According to r2SCAN meta-GGA, substitutional P on the Si site at the C core of the basal 30° Shockley partial dislocation in SiC (space group P6₃mc, hexagonal) (4H polytype, Burgers vector 1/3⟨1-100⟩, line along ⟨11-20⟩, glide plane (0001), core structure: glide set, with its core atoms paired along the line, one defect per 12.3 Å of line) (remark: this method missed its lab check in Si) has an E_b to the dislocation (E_b > 0 attractive), E_F − E_VBM = 0.44 eV of 0.31 eV and an E_b to the dislocation (E_b > 0 attractive), E_F − E_VBM = 1.85 eV of 1.37 eV.
At the dielectric-dependent r²SCAN hybrid on r²SCAN geometries level, C_Si at the 90° Shockley partial in Si (space group Fd-3m, cubic) (Burgers vector 1/6⟨112⟩, line along ⟨110⟩, glide plane (111), core structure: glide set, with the single-period reconstruction, one defect per 15.4 Å of line) (remark: the same calculation in r2SCAN missed its lab check) shows an E_b to the dislocation (q = 0, E_b > 0 attractive) of 0.97 eV.
At the HSE06 on r²SCAN geometries level, Bi_Ge at the 30° Shockley partial in Ge (space group Fd-3m, cubic) (Burgers vector 1/6⟨112⟩, line along ⟨110⟩, glide plane (111), core structure: glide set, with its core atoms paired along the line, one defect per 16.1 Å of line) (remark: the same calculation in r2SCAN missed its lab check in Si; an electronic state is unsure) shows an E_b to the dislocation (q = +1, E_b > 0 attractive) of 0.26 eV.
At the r2SCAN meta-GGA level, manganese on the gallium sublattice at the As-core 30° Shockley partial dislocation in GaAs (space group F-43m, cubic) (Burgers vector 1/6⟨112⟩, line along ⟨110⟩, glide plane (111), core structure: glide set, with its core atoms paired along the line, one defect per 16.0 Å of line) (remark: this method missed its lab check in Si; includes the potential of a charged line, which depends on the cell) shows an E_b to the dislocation (E_b > 0 attractive), E_F − E_VBM = 0.1 eV of 0.65 eV and an E_b to the dislocation (E_b > 0 attractive), E_F − E_VBM = 0.65 eV of 0.52 eV.
At the RPBE on PBEsol geometries level, Mg solute substituting for W at the screw dislocation with Burgers vector 1/2⟨111⟩ in W (space group Im-3m, cubic) (b = 1/2⟨111⟩, line direction ⟨111⟩, defect spacing of 8.2 Å along the line) (remark: the same calculation in r2SCAN missed its lab check) shows a binding energy to the dislocation (positive = attractive) of 0.43 eV.
According to DFT (PBEsol), W on Cu's site at the 1/2⟨110⟩ 60° dislocation in Cu (space group Fm-3m) (Burgers vector 1/2⟨110⟩, line along ⟨110⟩, glide plane (111), one defect per 7.6 Å of line) (remark: the same calculation in r2SCAN missed its lab check) has a binding energy to the dislocation (positive = attractive) of 0.16 eV.